{"compound": "Ge4SOTe2", "space_group": "Fmm2", "method": "MS-B86bl", "remark": "doubtful: it includes the strain energy of another functional's geometry", "formation energy [eV/atom]": -0.20}
{"compound": "V₂Ta₄C₃N₃", "space_group": "P3m1, no. 156", "method": "hybrid DFT (HSE06)", "formation energy [eV/atom]": -0.72}
{"compound": "TiFe₂CoNi intermetallic", "space_group": "P4mm, no. 99", "method": "DFT (r2SCAN)", "remark": "doubtful: it includes the strain energy of another functional's geometry", "formation energy [eV/atom]": -0.10}
{"compound": "Ca4Cu3Zn", "space_group": "Pmm2", "method": "AM05", "formation energy [eV/atom]": -0.02}
{"compound": "SnGe₅Si₂", "space_group": "Pmm2, no. 25", "method": "hybrid DFT (HSE06)", "remark": "doubtful: it includes the strain energy of another functional's geometry", "formation energy [eV/atom]": 0.05}
{"compound": "Ge5Se5S", "space_group": "Cm", "method": "DFT (LDA)", "formation energy [eV/atom]": -0.27}
{"compound": "nickel silver antimonide Ni₂AgSb", "space_group": "P4/mmm, no. 123", "method": "MS0", "formation energy [eV/atom]": 0.06}
{"compound": "indium gold antimonide InAu₂Sb", "space_group": "P4/mmm, no. 123", "method": "SevenNet-l3i5 (machine-learned potential)", "formation energy [eV/atom]": -0.12}
{"compound": "Hf₄Se₅S₃", "space_group": "Pm, no. 6", "system": "Pm order with 46% unlike pairs", "method": "optB86b-vdW", "remark": "doubtful: it includes the strain energy of another functional's geometry", "formation energy [eV/atom]": -1.49}
{"compound": "tantalum titanium selenide TaTi₂Se₆", "space_group": "C2/m, no. 12", "method": "rVV10", "formation energy [eV/atom]": -0.96}
{"compound": "Mg₃CdHf₄Au₆ intermetallic", "space_group": "Pm, no. 6", "method": "DFT (PBEsol)", "formation energy [eV/atom]": -0.39}
{"compound": "Y₃Hg₄Al₂ intermetallic", "space_group": "C2/m, no. 12", "method": "PET-OMat-S (machine-learned potential)", "formation energy [eV/atom]": -0.47}
{"compound": "Ba₄Zn₆TlGaSn₈", "space_group": "I4̄2m, no. 121", "method": "SOGGA", "remark": "doubtful: it includes the strain energy of another functional's geometry", "formation energy [eV/atom]": -0.43}
{"compound": "CdAl₄P₄S", "space_group": "R3m, no. 160", "method": "PET-OMat-S (machine-learned potential)", "formation energy [eV/atom]": -0.63}
{"compound": "lanthanum palladium nickel antimonide La₂PdNiSb₂", "space_group": "P6̄m2, no. 187", "method": "AM05", "formation energy [eV/atom]": -0.99}
{"compound": "titanium tin platinum sulfide TiSnPtS₆", "space_group": "P3̄1c, no. 163", "method": "r2SCAN+rVV10", "formation energy [eV/atom]": -0.82}